Simulation summary

Q: What does DFT (r2SCAN) give for one N atom replacing one O atom in amorphous In-Ga-Zn oxide (In:Ga:Zn atomic ratio 3:1:2) (O site, originally CN = 3 with r(O–In) = 2.07, 2.13, 2.15 Å) (remark: a learned potential made the glass; not checked against measurements, and a related check on crystals missed; one site in one model; in a larger cell the conduction band may take its electrons)?
A: The reaction energy of filling the O vacancy (negative if favourable) (from ½N2, charge 0 when empty and -1 when filled, Fermi level at the conduction band minimum) is 1.46 eV and the reaction energy of filling the O vacancy (negative if favourable) (from ½N2, charge +2 when empty and -1 when filled, Fermi level at the conduction band minimum) is 2.78 eV.

Task: estimate the PBEsol on HSE06 geometries result for interstitial Fe in diamond cubic Si (Fd-3m) (charge 0, spin 1, about Td symmetry, nucleus: Si with 4 Si at 2.36 Å, 6.09 Å from the atom with the most spin, mean of 24 alike) (remark: the isotropic part lacks core polarization).
Answer: isotropic ²⁹Si hyperfine coupling a 0.35 MHz and axial ²⁹Si hyperfine coupling b (A∥ = a + 2b) -0.27 MHz

Q: What does RPBE ΔSCF on r2SCAN+rVV10 geometries give for a C atom (in C2H5; bonded to 2 H and C, and to Ir of the surface) of reacted GaEt3 (split into C2H5Ga (on Ir and O), C2H5 (on O) and C2H5 (on Ir)) on O-covered Ir(111) (0.25 ML, fcc sites, 2×2) (adsorbed at an areal density of 0.98/nm²) (remark: its lab check passed, but had no case like this; other products may be lower)?
A: The core-level C 1s binding energy (from the Fermi level, calibrated to one measured line) is 282.80 eV.

Q: What does one-shot HSE06 on r2SCAN+rVV10 orbitals and geometries give for an isolated slab with 6 metal-atom layers built from bulk P21/c ZrO2 in the (100) orientation (1 substitutional (NH)_O per 28 Å² of each surface) (remark: not checked against measurements; sensitive to the arrangement of H)?
A: The change in ionisation energy from the bare film (from the bulk band edge, mean of both faces) is -1.44 eV.

Q: What does ωB97M-V/SMD//B3LYP-D4 with no outer waters give for aqueous [Fe(C2H6O2)(H2O)4]³⁺ (octahedral, sextet, ligand bound by 2 alcohol OH, protonated at coordinated alcohol O ×2; ligand, in any protonation state: ethylene glycol)?
A: The intrinsic atomic orbital charge on Fe is 2.00 e, the intrinsic atomic orbital charge on the ethylene glycol ligand is 0.34 e, the mean intrinsic atomic orbital charge per water ligand is 0.17 e, the intrinsic atomic orbital charge on the most positive H is 0.462 e and the spin population on Fe is 4.39.

Q: What does r2SCAN ΔSCF on r2SCAN+rVV10 geometries give for a Hf atom (in C6H18HfN3; bonded to 3 N, and to O of the surface) of the adsorbed product of the step O-H* + Hf(NMe2)4 → O-Hf(NMe2)3* + HNMe2 on (110) surface of GaAs with one OH group bound to each outermost gallium atom and one hydrogen atom to each outermost arsenic atom (adsorbed at an areal density of 0.74/nm²) (remark: its lab check passed, but had no case like this; the surface is metastable, as it has a lower form; its calibration, in a metal, may not carry over; the product may have lower forms; less sure for a transition metal in a compound)?
A: The core-level Hf 4f7/2 binding energy (from the vacuum level of the adsorbate-free surface, calibrated to one measured line) is 19.87 eV.

Q: What does r2SCAN+rVV10 give for an in-plane O divacancy in free-standing monolayer SnO (remark: not checked against measurements)?
A: The formation energy when neutral (from O2 gas) is 8.34 eV, the formation energy when neutral (Sn-rich) is 3.08 eV and the formation energy when neutral (O-rich) is 8.34 eV.

Q: What does HSE06 on r2SCAN geometries give for an In atom (neighbours O at 2.09, 2.10, 2.12 and 2.40 Å; nearest metal Ga at 3.17 Å; 2.31 Å from the defect) with the most spin in its sphere at an O vacancy (charge +1; the missing O was bonded to 3 In; nearest metals In at 2.2 Å, In at 2.3 Å, In at 3.0 Å, Zn at 3.2 Å and In at 3.7 Å) in low-density a-InGaZnO4 (ρ = 4.75 g/cm³) (remark: not checked against measurements; a learned potential made the glass; this method's Ga and In couplings were 30 to 70% too small in two measured radicals; the isotropic part lacks core polarization; this form is never the stable one in HSE06)?
A: The isotropic ¹¹⁵In hyperfine coupling is 2168 MHz, the principal ¹¹⁵In hyperfine value (smallest in size) is 2125 MHz, the principal ¹¹⁵In hyperfine value (middle in size) is 2130 MHz and the principal ¹¹⁵In hyperfine value (largest in size) is 2249 MHz.

Task: estimate the r2SCAN+rVV10 result for interfacial H in the Ir(111)/two-layer graphene coincidence supercell (solute density one per 0.83 nm², 13:16 coincidence cell, 13.9° rotation, graphene strained by -0.5% and -0.5%) (remark: not checked against measurements; an idealized interface, with no sites tried inside the graphene).
Answer: segregation energy from an interstitial site in bulk Ir (negative if bound) (most stable site) -1.47 eV

Task: estimate the ωB97X-D3(BJ) result for the gas-phase reaction CH3CH2SH + SiCl(OSiH3)3 → HCl + Si(OSiH3)3(SCH2CH3) (second reactant: a molecular model of a chloride; surface modeled: silica).
Answer: activation entropy at 298 K and 1 bar (from separated reactants, singlet path) -230.3 J/(mol K) and zero-point contribution to the activation enthalpy (from separated reactants, singlet path) 6.4 kJ/mol

Q: What does DFT (r2SCAN) give for fluorine impurity at the CSL Σ9 (221)[1-10] symmetric tilt boundary in fcc rhodium (A = 0.87 nm² per solute) (remark: not checked against measurements; the host has moments that may be an artifact)?
A: The free-surface segregation energy from a substitutional site in bulk Rh (negative if bound) (solute left where the cleavage finds it) is -3.15 eV.

Task: estimate the r2SCAN on HSE06 geometries result for an O interstitial (O_i) in beta-Ga2O3 (No. 12) (charge -1, spin 1/2, about Ci symmetry, nucleus: O with 3 Ga at 1.87 to 1.93 Å and 1 O at 2.13 Å, 2.13 Å from the atom with the most spin, mean of 2 alike) (remark: this charge is never the stable one).
Answer: quadrupole coupling eQVzz/h of ¹⁷O 2.79 MHz and net spin on the atom (in its Voronoi cell) 0.179 electrons

Task: estimate the r2SCAN+rVV10 result for bis(acetylacetonato)dioxomolybdenum adsorbed on bare W(110) slab (1.48 nm² supercell) (remark: the adsorbed molecule has a nearly broken bond).
Answer: molecular adsorption energy (negative if bound) -6.31 eV

Q: What does optB88-vdW//rev-vdW-DF2 give for Mo(NH2)Cp adsorbed on Mo/N-terminated β-Mo2N(001) (remark: the same calculation in rev-vdW-DF2 missed its lab check)?
A: The formation energy (against Mo(s), CH4(g), NH3(g) and H2(g)) is 3.53 eV.

Q: What does harmonic transition-state theory on optB88-vdW//rev-vdW-DF2 give for the loss of one H atom from adsorbed Co(CH2CHCH2)(CO)3 to the Co/Si-terminated CoSi(100) surface, leaving Co(CH2CHCH)(CO)3* and H* (remark: the same calculation in rev-vdW-DF2 missed its lab check on barriers)?
A: The log10 of the forward rate constant in s⁻¹ (200 °C) is 9.1, the log10 of the forward rate constant in s⁻¹ (300 °C) is 10.0, the log10 of the forward rate constant in s⁻¹ (400 °C) is 10.6, the log10 of the backward rate constant in s⁻¹ (300 °C, per site at unit coverages) is 7.1 and the log10 of the reaction probability per collision from the gas (300 °C) is 0.0.

Q: What does r2SCAN+rVV10 give for the α-PbO2 form of TiO2 co-doped on the Ti sublattice with 2 Ga and 1 Mo per 8 formula units (minimum-energy configuration among those examined, symmetry C2, at zero applied stress) (remark: not checked against measurements; the α-PbO2-type cell's phonons weren't tested)?
A: The shortest lattice constant is 4.544 Å, the middle lattice constant is 4.880 Å, the longest lattice constant is 5.538 Å, the volume per formula unit is 30.70 Å³ and the largest displacement from an ideal site is 0.21 Å.